First-principles data

With DSH, we obtain for InGaAl2N4 [P-42m] (+2% biaxial strain in the (001) plane, other dimensions held) a calculated VBM–CBM gap of 3.22 eV. Calculations on AuPd3 [I4/mmm] with PET-MAD-S 1.6 (machine-learned potential) yield an average volume per atom of 15.6 A^3/atom. With PBEsol, we obtain for V2TiSiC4 [P3m1, #156] a bulk modulus B of 203 GPa. Calculations on Zr2Hf3Ir [R-3m, #166] (lattice fixed to that of Zr2Ti3Ir) with r²SCAN yield a room-temperature resistivity of 36.2 μΩ-cm.